Calculated properties

Crystal & Symmetry & Case & Theory & Remark & Result \\
\hline
magnesium zinc nickel fluoride (Mg$_2$ZnNiF$_8$) & P$\bar{1}$, #2 & - & LDA & - & magnetization M 0.17 μ_B/atom \\
(11$\bar{2}$0) Si$_4$C$_3$Sn surface & R3m, #160 & t$_{film}$ = 8.3 Å & r2SCAN & - & γ$_{surf}$ 1.33 J/m² \\
L12 TiPd$_3$ & - & Sb incorporated on the Ti sublattice (Sb$_\text{Ti}$), sublattice concentration 1/8 & mTASK & doubtful: the average over energy may be far from the value at the Fermi level itself, and can even change the other way & DOS within ~0.4 eV of E$_F$ 0.360 states/eV per atom \\
calcium aluminum selenide (CaAl$_2$Se$_4$) & I422, #97 & (100) surface, t$_{film}$ = 11.2 Å & r2SCAN & - & electron affinity χ 3.12 eV \\
beryllium hafnium silicide (BeHfSi) & P6$_3$/mmc, #194 & (11$\bar{2}$0) surface, t$_{film}$ = 5.5 Å & PBEsol & - & γ$_{surf}$ 2.53 J/m² \\
KAl2NbO6 & C2/c & (001) surface, 11.3 Å film & HSE06 & - & calculated lowest direct bandgap 3.867 eV \\
Cs2TlTiCl6 & R-3 & neutral Cs vacancy, 30-atom cell, from the pure elements & PET-OMat-S (machine-learned potential) & - & formation enthalpy 2.53 eV \\
Mg-Ni-Zn compound Mg$_4$NiZn & Fmmm, #69 & - & optB88-vdW & - & DOS within ~0.4 eV of E$_F$ 0.413 states/eV per atom \\
IrRhZnSi & F-43m & neutral Si-on-Ir antisite, 64-atom cell & PBEsol & - & DOS within ~0.4 eV of E$_F$ 0.444 states/eV per atom \\
Ti-Ru-Ni-Al compound TiRu$_2$NiAl$_2$ & P4mm, #99 & Cd incorporated on the Al sublattice (Cd$_\text{Al}$) (next to 5 Al, 4 Ni, 4 Ru and 1 Ti), sublattice concentration 1/8 & r2SCAN & - & lattice parameter along the a axis 3.041 angstrom; c lattice constant 8.768 angstrom; mean dopant–neighbour distance over the 14 closest atoms 2.806 angstrom; volume change per atom 1.661 % \\
zirconium cobalt nickel silicide (Zr$_4$Co$_3$NiSi$_4$) & Pm, #6 & - & MS-PBEl & doubtful: it includes the strain energy of another functional's geometry & mixing enthalpy with respect to Pnma ZrCoSi and Pnma ZrNiSi 5.162 meV/atom \\
Ir-Rh-Ni-Al compound IrRhNi$_2$Al$_4$ & P4/mmm, #123 & - & PBEsol & - & formation energy from the elements -0.83 eV per atom \\
yttrium scandium aluminum nitride (YSc$_4$AlN$_6$) & Pm, #6 & - & DD-RSH-CAM & - & calculated largest spacing between adjacent energy levels near the Fermi level 1.410 eV; calculated energy gap between occupied and unoccupied states 1.410 eV \\
zinc vanadium oxide (Zn$_2$VO$_4$) & Imma, #74 & Au incorporated on the Zn sublattice (Au$_\text{Zn}$) (4-fold site), sublattice concentration 1/8 & r2SCAN & - & net spin magnetisation per cell 3 μ_B; highest spin magnetic moment among all atomic sites 0.717 μ_B \\
Mo-Rh-Co compound MoRh$_2$Co & I4/mmm, #139 & - & r2SCAN & - & DOS within ~0.2 eV of E$_F$ 0.565 states/eV per atom; mean magnitude of the group velocity on the Fermi surface 4.701 10⁵ m/s; DOS spin polarization near E$_F$ -10.55 %; highest spin magnetic moment among all atomic sites 1.863 μ_B \\
ruthenium palladium oxide (RuPdO$_4$) & Cmmm, #65 & - & PBEsol & - & volume per atom 10.5 Å³/atom \\
MnFeIrAl & R3m & Pt substituting for Fe, 1 in 8 & r2SCAN & - & DOS within ~0.4 eV of E$_F$ 0.621 states/eV per atom; DOS spin polarization near E$_F$ -16.03 %; net spin magnetisation per cell 11.59 μ_B; highest spin magnetic moment among all atomic sites 3.573 μ_B \\
Mg5Cu & P-62m & (10-10) surface, 9.2 Å film & PBEsol & - & vacuum work function 3.51 eV \\
CsCl-type RhIn & Pm$\bar{3}$m, #221 & Si incorporated on the In sublattice (Si$_\text{In}$), Si doping level: 12.5% & PBEsol+DMFT & - & largest persistent d-electron local moment in the paramagnet 0.107 μ_B; maximum instantaneous local moment of a d shell 1.147 μ_B \\
beryllium zinc sulfide (BeZnS$_2$) & Cm, #8 & (11$\bar{2}$0) surface, t$_{film}$ = 3.6 Å & MS1 & doubtful: it includes the strain energy of another functional's geometry & γ$_{surf}$ 0.31 J/m² \\
Au-Ag-In compound Au$_9$AgIn$_2$ & P4/mmm, #123 & neutral vacant Au site (Va$_\text{Au}$) (site 4 of 4), periodic cell with 24 atoms & LDA & - & DOS within ~0.4 eV of E$_F$ 0.319 states/eV per atom \\
(101) AgPbSeF surface & P4/nmm, #129 & t$_{film}$ = 11.2 Å & HSE06 & - & calculated band gap E$_g$ 1.81 eV \\
Pt-Zn-Ag compound PtZn$_4$Ag$_4$ & Cm, #8 & - & r2SCAN & - & volume per atom 15.6 Å³/atom \\
Al-Ni-Pt compound Al$_3$NiPt & P3m1, #156 & - & LDA & doubtful: it includes the strain energy of another functional's geometry & mixing enthalpy with respect to P$\bar{3}$m1 Al$_3$Ni$_2$ and P$\bar{3}$m1 Al$_3$Pt$_2$ 15.92 meV/atom \\
stannic sulfide (SnS$_2$) & R$\bar{3}$m, #166 & Mg incorporated on the Sn sublattice (Mg$_\text{Sn}$) (site 1 of 2), sublattice concentration 1/12 & rev-vdW-DF2 & doubtful: it includes the strain energy of another functional's geometry & substitutional energy 0.61 eV \\
ordered BeCl$_{1.5}$I$_{0.5}$ & Cm, #8 & Cu incorporated on the Be sublattice (Cu$_\text{Be}$), sublattice concentration 1/12 & r2SCAN+rVV10 & - & net spin magnetisation per cell 1 μ_B; highest spin magnetic moment among all atomic sites 0.504 μ_B \\
Sr2Au4AgZn3 & C222 & Co substituting for Zn (5-fold site), 1 in 9 & SevenNet-l3i5 (machine-learned potential) & - & substitutional energy 1.27 eV \\
Ti2Sn3S4Se6 & Cm & - & r2SCAN+D3(BJ) & - & lattice parameter along the a axis 22.41 angstrom; cell length b 3.661 angstrom; c lattice constant 8.876 angstrom; theoretical density 4.961 g/cm3; nearest-neighbor distance averaged over all atoms 2.543 angstrom; β angle of the conventional unit cell 104.3 ° \\
ordered Cu$_2$ZnSi$_{0.5}$Ge$_{0.5}$S$_4$ & C2, #5 & - & HSE06 & - & hole conductivity effective mass (directional harmonic mean) 0.597 m_e \\
Rh-Cu compound RhCu$_3$ & I4/mmm, #139 & (100) surface, t$_{film}$ = 3.7 Å & vdW-DF3-opt1 & - & DOS within ~0.2 eV of E$_F$ 0.857 states/eV per atom \\
(100) ordered ZnS$_{0.8}$Te$_{0.2}$ surface & I$\bar{4}$, #82 & t$_{film}$ = 8.7 Å & PBEsol & - & VBM depth below vacuum 5.70 eV \\
Pd5Se2 & C2/c & (001) surface, 13.6 Å film & optB88-vdW & doubtful: it includes the strain energy of another functional's geometry & γ$_{surf}$ 0.97 J/m² \\